DFT results

Compound	Space group	System	Theory	Remark	Result
CsCuS	Cmcm	neutral S-on-Cu antisite, 36-atom cell, from the pure elements	LDA	doubtful: it includes the strain energy of another functional's geometry	E_form 0.39 eV
AuBa2N2	P-1	neutral N vacancy, 30-site supercell, all Δμ = 0 relative to the elemental phases	PET-OMat-S (machine-learned potential)	-	E_form 1.17 eV
BiLaO6Ru2	R3	neutral Ru vacancy (site 2 of 2), periodic cell with 30 atoms	r²SCAN	-	mean outward displacement of first-shell atoms from the defect site 0.101 Å; displacement d_max of the most displaced host atom 0.977 Å
Co6HfZn5(0 1 0) surface	Cmmm	slab thickness = 6.1 Å	HSE	doubtful: it includes the strain energy of another functional's geometry	surface energy 0.36 J m⁻²